Simulation summary

a-InGaZnO$_{4}$ obtained at a quenching rate of 3 K ps⁻¹, Ga atom (bonded to 4 O at 1.78 to 1.91 Å), quenched, defect-free, sample ID 8 by r²SCAN with semicore states (remark: such values missed their lab check; a learned potential made the glass) → NQCC C_Q for Ga-71 -22.1 MHz